DFT results

| formula | space group | method | cell volume per atom [A^3/atom] |
|---|---|---|---|
| NaLiSrBr₄ | Cm | PBEsol | 31 |
| bismuth tin oxide | C2/m | PBEsol | 17 |